Computed values

| formula | space group | system | theory | remark | result |
|---|---|---|---|---|---|
| Mg4ZnIn5 | P-1 | (100) surface, 10.1 Å film | PET-OMat-S (machine-learned potential) | - | surface energy γ 0.5 J/m² |
| HfTi2Si2(100) | P4/mbm, #127 | 3.4 Å thick film | HSE06 hybrid DFT | - | computed energy gap 0.0 eV |
| HfTa4Ti3Si4 | Amm2, #38 | - | BEEF-vdW | - | electronic density of states near the Fermi level (within about 0.4 eV) 0.608 states/eV per atom; ΔH_mix relative to TaTiSi (P4/mbm) and HfTaSi (P4/mbm) 5.166 meV atom⁻¹ |
| Au2Ag3(100) | Fdd2, #43 | 9.7 Å thick film | MS-PBEl | doubtful | electronic density of states near the Fermi level (within about 0.2 eV) 0.264 states/eV per atom |